1. KMnNiF₆ [Imma, no. 74]: PBE+U lattice parameter a 7.172 Å, b 7.712 Å, c lattice constant 10.08 Å
2. SrCoNi4 [P-6m2]: r2SCAN density 7.360 g cm⁻³, average nearest-neighbor distance ⟨dNN⟩ 2.503 Å, lattice parameter a 5.088 Å, c lattice constant 3.837 Å, ⟨d⟩ from the Co site to its 6 NNs 2.416 Å
3. CaHgPH [R-3m]: HSE06 (remark: doubtful) me* 0.22 m₀
4. CaMg2Ge2 [I4/mmm]: PBEsol density 3.549 g cm⁻³, average nearest-neighbor distance ⟨dNN⟩ 2.752 Å, lattice parameter a 4.377 Å, c lattice constant 11.43 Å, ⟨d⟩ from the Ca site to its 16 NNs 3.468 Å
5. Ru₄Rh₃Co [Pm, no. 6]: MACE-MPA-0 (machine-learned potential) lowest q = 0 optical phonon frequency ν_opt (minus sign if imaginary) 114.7 1/cm
6. Zr₄WMn₅ [P4/mmm, no. 123]: PBEsol magnetization M 0.15 μB per atom
7. C₄H₈N₁₀O₈ [P1̄, no. 2], biaxially strained by +0.8% in the (010) plane: r²SCAN+rVV10 (remark: doubtful) me* 4.26 m₀
8. NiCu [P3m1], at 2 GPa: MACE-MPA-0 (machine-learned potential) mean atomic volume 11.2 Å3/atom